Simulation summary

With SCAN+rVV10, we obtain for TiSiC2 (R3m) an E_form of -0.2 eV atom⁻¹. With DFT-HSE06, we obtain for HfZr3CN3 (Pmm2) an E_form of -1.7 eV atom⁻¹. Calculations on UCdNAs (R-3m, rhombohedral) with PET-OMat-S (machine-learned potential) yield an E_form of -0.8 eV atom⁻¹. With DFT-PBEsol, we obtain for Cu2MnSiSe4 (Fmm2, orthorhombic) an E_form of -0.3 eV atom⁻¹. Calculations on Rb2IBrF2 (Cmcm, orthorhombic) with DFT-r2SCAN yield an E_form of -2.0 eV atom⁻¹. Calculations on Mg2CdZnSe3S (Amm2, orthorhombic) with DFT-r2SCAN yield an E_form of -1.2 eV atom⁻¹. With BLYP, we obtain for CuPt4 (I4/m) (remark: doubtful: it includes the strain energy of another functional's geometry) an E_form of 0.0 eV atom⁻¹. With DFT-r2SCAN, we obtain for Sn2Ge3 (R3m) an E_form of 0.0 eV atom⁻¹. With SevenNet-0 (machine-learned potential), we obtain for NiYSe (Amm2, orthorhombic) an E_form of -1.1 eV atom⁻¹. Calculations on BaSrAuO2I (C2/m, monoclinic) with MACE-MPA-0 (machine-learned potential) yield an E_form of -2.0 eV atom⁻¹. With r2SCAN-L, we obtain for YAu2Sn (I4/mmm) an E_form of -0.6 eV atom⁻¹. With r2SCAN+rVV10, we obtain for SnGe9 (I-4m2, tetragonal) an E_form of 0.0 eV atom⁻¹. With DFT-r2SCAN, we obtain for SrHN (Pnma, orthorhombic) an E_form of -0.8 eV atom⁻¹. Calculations on HgRh2O4 (Fd-3m) with DFT-r2SCAN yield an E_form of -0.8 eV atom⁻¹. With DFT-PBEsol, we obtain for aluminium niobate (AlNbO4) (P2/c, monoclinic) an E_form of -2.9 eV atom⁻¹. Calculations on Rb2NaP (P63/mmc) with rSCAN yield an E_form of -0.3 eV atom⁻¹.